isolated neutral Te–Hg atom pair, lowest state found, classical two-body scattering using the repulsive portion of V(R), COM collision energy | scalar-relativistic LDA (remark: not checked against measurements) | transport cross section at 100 eV 5.79 Å² | transport cross section at 300 eV 3.88 Å² | transport cross section at 1000 eV 2.28 Å² | transport cross section at 3000 eV 1.28 Å²
isolated neutral Rh–Ta atom pair, lowest state found, classical two-body scattering using the repulsive portion of V(R), COM collision energy | scalar-relativistic ωB97M-V (remark: not checked against measurements) | transport cross section at 100 eV 4.71 Å² | transport cross section at 300 eV 3.21 Å² | transport cross section at 1000 eV 1.93 Å² | transport cross section at 3000 eV 1.09 Å²
isolated neutral F–Ba atom pair, lowest state found, classical two-body scattering using the repulsive portion of V(R), COM collision energy | scalar-relativistic ωB97M-V (remark: not checked against measurements) | transport cross section at 100 eV 3.22 Å² | transport cross section at 300 eV 2.02 Å² | transport cross section at 1000 eV 1.00 Å² | transport cross section at 3000 eV 0.465 Å²
isolated neutral N–Cd atom pair, lowest state found, classical two-body scattering using the repulsive portion of V(R), COM collision energy | scalar-relativistic CCSD(T) (remark: not checked against measurements) | transport cross section at 100 eV 2.75 Å² | transport cross section at 300 eV 1.60 Å² | transport cross section at 1000 eV 0.799 Å² | transport cross section at 3000 eV 0.357 Å²
isolated neutral Sc–Au atom pair, lowest state found, classical two-body scattering using the repulsive portion of V(R), COM collision energy | scalar-relativistic CCSD(T) (remark: not checked against measurements) | transport cross section at 100 eV 4.38 Å²
isolated neutral C–Mg atom pair, lowest state found, classical two-body scattering using the repulsive portion of V(R), COM collision energy | scalar-relativistic PBE0 (remark: not checked against measurements) | transport cross section at 100 eV 1.69 Å² | transport cross section at 300 eV 0.829 Å² | transport cross section at 1000 eV 0.338 Å² | transport cross section at 3000 eV 0.116 Å²
an isolated pair of neutral Rh and I atoms, lowest electronic state found, classical scattering by the repulsive part of the potential, by centre-of-mass energy | scalar-relativistic PBE0 (remark: not checked against measurements) | transport cross section at 100 eV 5.35 Å² | transport cross section at 300 eV 3.52 Å² | transport cross section at 1000 eV 1.97 Å² | transport cross section at 3000 eV 1.08 Å²
isolated neutral Ne–Hf atom pair, lowest state found, classical two-body scattering using the repulsive portion of V(R), COM collision energy | scalar-relativistic PBE0 (remark: not checked against measurements) | transport cross section at 100 eV 3.25 Å² | transport cross section at 300 eV 1.93 Å² | transport cross section at 1000 eV 1.01 Å² | transport cross section at 3000 eV 0.504 Å²
isolated neutral Ne–Kr atom pair, lowest state found, classical two-body scattering using the repulsive portion of V(R), COM collision energy | scalar-relativistic MP2 (remark: the same calculation in r2SCAN missed its lab check on noble gases' repulsion below 80 eV) | transport cross section at 100 eV 3.06 Å² | transport cross section at 300 eV 1.75 Å² | transport cross section at 1000 eV 0.851 Å² | transport cross section at 3000 eV 0.382 Å²
an isolated pair of neutral Si atoms, lowest electronic state found, classical scattering by the repulsive part of the potential, by centre-of-mass energy | scalar-relativistic MP2 (remark: not checked against measurements) | transport cross section at 100 eV 2.72 Å² | transport cross section at 300 eV 1.46 Å² | transport cross section at 1000 eV 0.677 Å² | transport cross section at 3000 eV 0.268 Å²
isolated neutral Si–Ga atom pair, lowest state found, classical two-body scattering using the repulsive portion of V(R), COM collision energy | scalar-relativistic MP2 (remark: not checked against measurements; less sure, as one determinant describes the pair poorly) | transport cross section at 300 eV 1.80 Å² | transport cross section at 1000 eV 0.921 Å² | transport cross section at 3000 eV 0.427 Å²
isolated neutral Sr–Rh atom pair, lowest state found, classical two-body scattering using the repulsive portion of V(R), COM collision energy | scalar-relativistic r2SCAN (remark: not checked against measurements) | transport cross section at 100 eV 4.53 Å² | transport cross section at 300 eV 3.00 Å² | transport cross section at 1000 eV 1.72 Å² | transport cross section at 3000 eV 0.900 Å²
an isolated pair of neutral H and Na atoms, lowest electronic state found, classical scattering by the repulsive part of the potential, by centre-of-mass energy | scalar-relativistic CCSD(T) (remark: not checked against measurements) | transport cross section at 100 eV 0.464 Å² | transport cross section at 300 eV 0.184 Å² | transport cross section at 1000 eV 0.0525 Å²
isolated neutral N–Ar atom pair, lowest state found, classical two-body scattering using the repulsive portion of V(R), COM collision energy | scalar-relativistic Hartree-Fock (remark: not checked against measurements) | transport cross section at 100 eV 2.09 Å² | transport cross section at 300 eV 1.18 Å² | transport cross section at 1000 eV 0.486 Å² | transport cross section at 3000 eV 0.190 Å²
isolated neutral Na–Te atom pair, lowest state found, classical two-body scattering using the repulsive portion of V(R), COM collision energy | scalar-relativistic LDA (remark: not checked against measurements) | transport cross section at 100 eV 3.60 Å² | transport cross section at 300 eV 2.19 Å² | transport cross section at 1000 eV 1.09 Å²
isolated neutral Sb–Hf atom pair, lowest state found, classical two-body scattering using the repulsive portion of V(R), COM collision energy | scalar-relativistic ωB97M-V (remark: not checked against measurements) | transport cross section at 100 eV 5.65 Å² | transport cross section at 300 eV 3.61 Å² | transport cross section at 1000 eV 2.05 Å² | transport cross section at 3000 eV 1.16 Å²
isolated neutral Ti–Sn atom pair, lowest state found, classical two-body scattering using the repulsive portion of V(R), COM collision energy | scalar-relativistic MP2 (remark: not checked against measurements; less sure, as one determinant describes the pair poorly) | transport cross section at 100 eV 4.60 Å² | transport cross section at 300 eV 2.75 Å² | transport cross section at 1000 eV 1.43 Å² | transport cross section at 3000 eV 0.735 Å²
an isolated pair of neutral Li and Te atoms, lowest electronic state found, classical scattering by the repulsive part of the potential, by centre-of-mass energy | scalar-relativistic MP2 (remark: not checked against measurements) | transport cross section at 100 eV 2.26 Å² | transport cross section at 300 eV 1.20 Å² | transport cross section at 1000 eV 0.501 Å² | transport cross section at 3000 eV 0.200 Å²
an isolated pair of neutral Zn and Pb atoms, lowest electronic state found, classical scattering by the repulsive part of the potential, by centre-of-mass energy | scalar-relativistic LDA (remark: not checked against measurements) | transport cross section at 100 eV 4.77 Å² | transport cross section at 300 eV 3.11 Å² | transport cross section at 1000 eV 1.75 Å² | transport cross section at 3000 eV 0.972 Å²
an isolated pair of neutral B and Hg atoms, lowest electronic state found, classical scattering by the repulsive part of the potential, by centre-of-mass energy | scalar-relativistic PBE0 (remark: not checked against measurements) | transport cross section at 100 eV 2.73 Å² | transport cross section at 300 eV 1.60 Å² | transport cross section at 1000 eV 0.773 Å² | transport cross section at 3000 eV 0.349 Å²
an isolated pair of neutral Al and Nb atoms, lowest electronic state found, classical scattering by the repulsive part of the potential, by centre-of-mass energy | scalar-relativistic MP2 (remark: not checked against measurements; less sure, as one determinant describes the pair poorly) | transport cross section at 100 eV 3.77 Å² | transport cross section at 300 eV 2.18 Å² | transport cross section at 1000 eV 1.04 Å² | transport cross section at 3000 eV 0.494 Å²
isolated neutral P–Zn atom pair, lowest state found, classical two-body scattering using the repulsive portion of V(R), COM collision energy | scalar-relativistic Hartree-Fock (remark: not checked against measurements) | transport cross section at 100 eV 3.05 Å² | transport cross section at 300 eV 1.80 Å² | transport cross section at 1000 eV 0.933 Å² | transport cross section at 3000 eV 0.436 Å²
isolated neutral He–Kr atom pair, lowest state found, classical two-body scattering using the repulsive portion of V(R), COM collision energy | scalar-relativistic ωB97M-V (remark: the same calculation in r2SCAN missed its lab check on noble gases' repulsion below 80 eV) | transport cross section at 100 eV 1.64 Å² | transport cross section at 300 eV 0.764 Å² | transport cross section at 1000 eV 0.277 Å² | transport cross section at 3000 eV 0.0969 Å²
isolated neutral Ar–Te atom pair, lowest state found, classical two-body scattering using the repulsive portion of V(R), COM collision energy | scalar-relativistic MP2 (remark: not checked against measurements) | transport cross section at 100 eV 4.78 Å² | transport cross section at 300 eV 2.83 Å² | transport cross section at 1000 eV 1.42 Å² | transport cross section at 3000 eV 0.690 Å²